DFT results

We ran r2SCAN ΔSCF on r2SCAN+rVV10 geometries on a C atom (in CH3O; bonded to 3 H and O) of reacted MeOH (split into CH3O (on Hf) and H (on O)) on bare amorphous HfO2 (coverage 0.84 per nm²) (remark: its lab check passed, but had no case like this; one small patch, and a learned potential made the glass; other products may be lower) and found that its BE(C 1s) relative to E_vac of the surface prior to adsorption (single-line experimental calibration) is 291.06 eV.